Within HISS, V_O near the a-La2O3/a-SiO2 interface (layer: amorphous La2O3, distance from interface 1: 1.8 Å, bonded atoms: 4 La) (remark: one site in one model; a metastable level in HSE06; the glass itself may hold the carrier; the defect moves or rebonds away from this site; a nearby site is lower; a lower state of another sort isn't counted; not converged with the cell's size; a lower structure may be missing; the same calculation in HSE06 missed its lab check) is found to have a defect level (+2/+1) above EV of a-La2O3 of 5.04 eV.